DFT results

rutile GeO₂ (P42/mnm) with Ta/(Ta+Ge) = 6.25% (2.2×10²¹ cm⁻³), neutral dopants in a periodic supercell, undoped r2SCAN lattice parameters, without SOC / LAK on r²SCAN geometries (remark: not checked against measurements) / mean energy of the minority-spin Ta d level in the conduction band above the valence band edge 5.50 eV / onset of the minority-spin Ta d-derived conduction-band states above the VBM 5.01 eV / upper edge of the minority-spin tantalum d level in the conduction band above the valence-band maximum 5.96 eV / minority-spin Ta d-level occupancy in the CB 0.0 % / minority-spin Ta d conduction-band level weight on Ta 61 %